First-principles data

harmonic transition-state theory on rev-vdW-DF2 run on reaction HfH(cyclo[CCHCHCHCH])(NH)Cl* → HfH(cyclo[CCHCHCHCH])(NH)* + Cl* on Hf/N-terminated HfN(100) (remark: this method missed its lab check on barriers) finished: log10 of the forward rate constant in s⁻¹ (200 °C) = 8.2, log10 of the forward rate constant in s⁻¹ (300 °C) = 8.9, log10 of the forward rate constant in s⁻¹ (400 °C) = 9.4, log10 of the backward rate constant in s⁻¹ (300 °C, per site at unit coverages) = 8.7
harmonic transition-state theory on r2SCAN+rVV10//rev-vdW-DF2 run on dissociation of adsorbed CH2CN into adsorbed CHCN and H on the Al/Ru-terminated RuAl(110) surface (remark: the same calculation in rev-vdW-DF2 missed its lab check on barriers; the slab's lower magnetic state isn't used) finished: log10 of the forward rate constant in s⁻¹ (200 °C) = 5.3, log10 of the forward rate constant in s⁻¹ (300 °C) = 6.6, log10 of the forward rate constant in s⁻¹ (400 °C) = 7.6, log10 of the backward rate constant in s⁻¹ (300 °C, per site at unit coverages) = 6.3
harmonic transition-state theory on RPBE//rev-vdW-DF2 run on the reaction CH3F* → CH3* + F* on Rh(100) (remark: a lower path, on which other bonds change too, may exist; the reactant is unbound in this method, so this means little) finished: log10 of the forward rate constant in s⁻¹ (200 °C) = -3.3, log10 of the forward rate constant in s⁻¹ (300 °C) = -0.5, log10 of the forward rate constant in s⁻¹ (400 °C) = 1.5
harmonic transition-state theory on optB88-vdW//rev-vdW-DF2 run on the reaction HCOOH* → CHOH* + O* on Ru(10-15) precovered with 8.9 CO per nm², 1.35 nm² cell (remark: the same calculation in rev-vdW-DF2 missed its lab check on clean surfaces' barriers; the layer rearranges into a higher form than its reference, and a lower one may exist; the barrier may be too high, as the path starts above the reactants' lowest state; the search may have missed a lower arrangement of the layer) finished: log10 of the forward rate constant in s⁻¹ (200 °C) = -2.4, log10 of the forward rate constant in s⁻¹ (300 °C) = 0.2, log10 of the forward rate constant in s⁻¹ (400 °C) = 2.0, log10 of the backward rate constant in s⁻¹ (300 °C, per site at unit coverages) = 3.8
harmonic transition-state theory on optB88-vdW//rev-vdW-DF2 run on reaction Al(C2H5)(hfac)* → Al(hfac)* + C2H5* on Al/Cu-terminated θ-CuAl2(101), hfac: hexafluoroacetylacetonate (remark: the same calculation in rev-vdW-DF2 missed its lab check on barriers) finished: log10 of the forward rate constant in s⁻¹ (200 °C) = 3.5, log10 of the forward rate constant in s⁻¹ (300 °C) = 5.1, log10 of the forward rate constant in s⁻¹ (400 °C) = 6.2, log10 of the backward rate constant in s⁻¹ (300 °C, per site at unit coverages) = 10.4
harmonic transition-state theory on rev-vdW-DF2 run on the reaction H2O* + Br* → HBr* + OH* on Mo/Si-terminated tetragonal MoSi2(110) (remark: this method missed its lab check on barriers) finished: log10 of the forward rate constant in s⁻¹ (200 °C, per site at unit coverages) = 3.7, log10 of the forward rate constant in s⁻¹ (300 °C, per site at unit coverages) = 5.1, log10 of the forward rate constant in s⁻¹ (400 °C, per site at unit coverages) = 6.1, log10 of the backward rate constant in s⁻¹ (300 °C, per site at unit coverages) = 12.7
harmonic transition-state theory on r2SCAN+rVV10//rev-vdW-DF2 run on reaction ZrCpCl* → Zr(Cp)* + Cl* on Al-terminated D023-ZrAl3(110) (remark: the same calculation in rev-vdW-DF2 missed its lab check on barriers) finished: log10 of the forward rate constant in s⁻¹ (200 °C) = 6.5, log10 of the forward rate constant in s⁻¹ (300 °C) = 7.7, log10 of the forward rate constant in s⁻¹ (400 °C) = 8.5, log10 of the backward rate constant in s⁻¹ (300 °C, per site at unit coverages) = 6.8
harmonic transition-state theory on rev-vdW-DF2 run on AlClI3* → AlI3* + Cl* on Al/Cu-terminated η2-CuAl(001) (axes b < c < a) (remark: this method missed its lab check on barriers) finished: log10 of the forward rate constant in s⁻¹ (200 °C) = 12.2, log10 of the forward rate constant in s⁻¹ (300 °C) = 12.3, log10 of the forward rate constant in s⁻¹ (400 °C) = 12.3, log10 of the backward rate constant in s⁻¹ (300 °C, per site at unit coverages) = 11.7
harmonic transition-state theory on optB88-vdW//rev-vdW-DF2 run on WO(OH)Cl2* + H* → WOCl2* + H2O* step on the (110) surface of W (remark: the same calculation in rev-vdW-DF2 missed its lab check on barriers; the path's real top is probably higher; only an estimate, as no saddle converged; further bonds break past the saddle) finished: log10 of the forward rate constant in s⁻¹ (200 °C, per site at unit coverages) = -1.7, log10 of the forward rate constant in s⁻¹ (300 °C, per site at unit coverages) = 0.7, log10 of the forward rate constant in s⁻¹ (400 °C, per site at unit coverages) = 2.5, log10 of the backward rate constant in s⁻¹ (300 °C, per site at unit coverages) = 11.6
harmonic transition-state theory on optB88-vdW//rev-vdW-DF2 run on the reaction MoCp(CO)2(NO)* → Mo(CO)2(NO)* + (Cp)* on Mo(110) precovered with 9.1 NH per nm², 1.75 nm² cell (remark: the same calculation in rev-vdW-DF2 missed its lab check on clean surfaces' barriers; the layer has a lower arrangement that the search missed; the layer rearranges into a higher form than its reference, and a lower one may exist; a lower path may have been missed; DFT didn't follow the whole path; may be too fast, as any rise to the separated fragments isn't counted) finished: log10 of the forward rate constant in s⁻¹ (200 °C) = -26.6, log10 of the forward rate constant in s⁻¹ (300 °C) = -19.3, log10 of the forward rate constant in s⁻¹ (400 °C) = -14.1, log10 of the reaction probability per collision from the gas (300 °C, if the layer doesn't block it) = 0.0
harmonic transition-state theory on RPBE//rev-vdW-DF2 run on dissociation of adsorbed SiICH2CHCH2 into adsorbed SiCH2CHCH2 and I on the Co/Si-terminated CoSi2(110) surface (remark: the surface itself rearranges) finished: log10 of the forward rate constant in s⁻¹ (200 °C) = 3.6, log10 of the forward rate constant in s⁻¹ (300 °C) = 5.2, log10 of the forward rate constant in s⁻¹ (400 °C) = 6.2
harmonic transition-state theory on r2SCAN+rVV10//rev-vdW-DF2 run on dissociation of adsorbed SiH3N(CH3)2 into adsorbed SiH2N(CH3)2 and H on the Si-terminated C54-TiSi2(111) surface precovered with 1.7 C6H6/nm², slab cell with a surface area of 1.82 nm² (remark: the same calculation in rev-vdW-DF2 missed its lab check on clean surfaces' barriers; may be too fast, as any rise to the separated fragments isn't counted) finished: log10 of the forward rate constant in s⁻¹ (200 °C) = 12.5, log10 of the forward rate constant in s⁻¹ (300 °C) = 12.6, log10 of the forward rate constant in s⁻¹ (400 °C) = 12.7
harmonic transition-state theory on r2SCAN+rVV10//rev-vdW-DF2 run on elementary step TaBr5* → TaBr4* + Br* on the Br-precovered (7.2 per nm²) Al-terminated Al3Ta(110) surface, slab cell with a surface area of 1.4 nm² (remark: the same calculation in rev-vdW-DF2 missed its lab check on clean surfaces' barriers; the surface itself rearranges; the layer has a lower arrangement that the search missed; the layer rearranges into a higher form than its reference, and a lower one may exist; may include a further rebuilding of the surface; only an estimate, as no saddle converged; may be too fast, as any rise to the separated fragments isn't counted) finished: log10 of the forward rate constant in s⁻¹ (200 °C) = 2.4, log10 of the forward rate constant in s⁻¹ (300 °C) = 4.2, log10 of the forward rate constant in s⁻¹ (400 °C) = 5.5
harmonic transition-state theory on rev-vdW-DF2 run on the reaction Co(acac)3* → Co(CH3C(O)CHC(CH2)O)(acac)2* + H* on Co/Si-terminated CoSi(100) precovered with 5.1 Cl per nm², 1.56 nm² cell, acac: acetylacetonate (remark: this method missed its lab check on clean surfaces' barriers; may be too fast, as any rise to the separated fragments isn't counted) finished: log10 of the forward rate constant in s⁻¹ (200 °C) = -8.5, log10 of the forward rate constant in s⁻¹ (300 °C) = -5.6, log10 of the forward rate constant in s⁻¹ (400 °C) = -3.6, log10 of the reaction probability per collision from the gas (300 °C, if the layer doesn't block it) = -19.0
harmonic transition-state theory on r2SCAN+rVV10//rev-vdW-DF2 run on loss of one N atom from adsorbed CH2N to the surface, forming CH2* and N*, on Al-terminated Ni2Al3(10-11) (remark: the same calculation in rev-vdW-DF2 missed its lab check on barriers; a structure isn't fully relaxed) finished: log10 of the forward rate constant in s⁻¹ (200 °C) = 4.2, log10 of the forward rate constant in s⁻¹ (300 °C) = 5.9, log10 of the forward rate constant in s⁻¹ (400 °C) = 7.1, log10 of the backward rate constant in s⁻¹ (300 °C, per site at unit coverages) = -6.5
harmonic transition-state theory on rev-vdW-DF2 run on loss of one H atom from adsorbed AlHCl2 to the surface, forming AlCl2* and H*, on Al-terminated NiAl(100) (remark: this method missed its lab check on barriers) finished: log10 of the forward rate constant in s⁻¹ (200 °C) = 9.0, log10 of the forward rate constant in s⁻¹ (300 °C) = 9.7, log10 of the forward rate constant in s⁻¹ (400 °C) = 10.2, log10 of the backward rate constant in s⁻¹ (300 °C, per site at unit coverages) = 9.2, log10 of the reaction probability per collision from the gas (300 °C) = 0.0
harmonic transition-state theory on rev-vdW-DF2 run on reaction Si2Cl6* → 2 SiCl3* on Si-terminated NiSi2(111) precovered with 5.2 CH2CHCH2 per nm², slab cell with a surface area of 1.15 nm² (remark: this method missed its lab check on clean surfaces' barriers; the surface itself rearranges; the layer has a lower arrangement that the search missed; the barrier may be too high, as the path starts above the reactants' lowest state; the layer rearranges into a higher form than its reference, and a lower one may exist; the search may have missed a lower arrangement of the layer; the barrier may be too low, as DFT didn't follow the whole path; may be too fast, as any rise to the separated fragments isn't counted) finished: log10 of the forward rate constant in s⁻¹ (200 °C) = -56.3, log10 of the forward rate constant in s⁻¹ (300 °C) = -44.4, log10 of the forward rate constant in s⁻¹ (400 °C) = -36.0
harmonic transition-state theory on r2SCAN+rVV10//rev-vdW-DF2 run on reaction Ni(CH2CHCH2)2* → Ni(CH2CHCH2)* + CH2CHCH2* on Ni/Si-terminated NiSi(111) precovered with 2.6 H per nm², slab cell with a surface area of 1.16 nm² (remark: the same calculation in rev-vdW-DF2 missed its lab check on clean surfaces' barriers; the layer rearranges into a higher form than its reference, and a lower one may exist; may be too fast, as any rise to the separated fragments isn't counted) finished: log10 of the forward rate constant in s⁻¹ (200 °C) = 8.0, log10 of the forward rate constant in s⁻¹ (300 °C) = 8.8, log10 of the forward rate constant in s⁻¹ (400 °C) = 9.3, log10 of the reaction probability per collision from the gas (300 °C, if the layer doesn't block it) = 0.0
harmonic transition-state theory on r2SCAN+rVV10//rev-vdW-DF2 run on reaction cyclo[C(CH3)CH2CH2CHCH]* → MeCpH* + H* on Si-terminated ZrSi2(021) (axes c < a < b), MeCpH: 1-methylcyclopentadiene (remark: the same calculation in rev-vdW-DF2 missed its lab check on barriers) finished: log10 of the forward rate constant in s⁻¹ (200 °C) = 1.8, log10 of the forward rate constant in s⁻¹ (300 °C) = 3.7, log10 of the forward rate constant in s⁻¹ (400 °C) = 5.1, log10 of the backward rate constant in s⁻¹ (300 °C, per site at unit coverages) = 1.4
harmonic transition-state theory on optB88-vdW//rev-vdW-DF2 run on reaction RuCl4* → RuCl3* + Cl* on Ru/Si-terminated CsCl-type RuSi(110) precovered with 14.4 Si per nm², slab cell with a surface area of 0.97 nm² (remark: the same calculation in rev-vdW-DF2 missed its lab check on clean surfaces' barriers; no saddle was found on the path; further bonds break past the saddle) finished: log10 of the forward rate constant in s⁻¹ (200 °C) = -16.9, log10 of the forward rate constant in s⁻¹ (300 °C) = -11.3, log10 of the forward rate constant in s⁻¹ (400 °C) = -7.4, log10 of the reaction probability per collision from the gas (300 °C) = 0.0
harmonic transition-state theory on r2SCAN+rVV10//rev-vdW-DF2 run on conversion of Ir(acac)(CO)2* to co-adsorbed Ir(acac)(CO)* and CO* on Ir(111) covered beforehand with 5.0 C2H5 per nm², 1.61 nm² cell, acac: acetylacetonate (remark: the same calculation in rev-vdW-DF2 missed its lab check on clean surfaces' barriers; may be too fast, as any rise to the separated fragments isn't counted) finished: log10 of the forward rate constant in s⁻¹ (200 °C) = 10.9, log10 of the forward rate constant in s⁻¹ (300 °C) = 11.3, log10 of the forward rate constant in s⁻¹ (400 °C) = 11.5, log10 of the reaction probability per collision from the gas (300 °C, if the layer doesn't block it) = 0.0
harmonic transition-state theory on RPBE//rev-vdW-DF2 run on the reaction SiHCl3* → SiHCl2* + Cl* on Si-terminated NbSi2(10-12) precovered with 6.5 Br per nm², 1.53 nm² cell (remark: the surface itself rearranges; the layer rearranges into a higher form than its reference, and a lower one may exist; the reactant is unbound in this method, so this means little) finished: log10 of the forward rate constant in s⁻¹ (200 °C) = -27.5, log10 of the forward rate constant in s⁻¹ (300 °C) = -20.7, log10 of the forward rate constant in s⁻¹ (400 °C) = -15.9
harmonic transition-state theory on r2SCAN+rVV10//rev-vdW-DF2 run on the reaction Ni(CH2CHCH2)(Cp)* → Ni(cyclo[CCHCHCHCH])(CH2CHCH2)* + H* on Ni-terminated δ-Ni2Si(100) (axes b < a < c) precovered with 7.6 H per nm², 1.05 nm² cell (remark: the same calculation in rev-vdW-DF2 missed its lab check on clean surfaces' barriers; the layer rearranges into a higher form than its reference, and a lower one may exist; an adsorbate's ring lies on the surface, and has nearly left its metal; DFT didn't follow the whole path; may be too fast, as any rise to the separated fragments isn't counted) finished: log10 of the forward rate constant in s⁻¹ (200 °C) = 1.0, log10 of the forward rate constant in s⁻¹ (300 °C) = 3.2, log10 of the forward rate constant in s⁻¹ (400 °C) = 4.8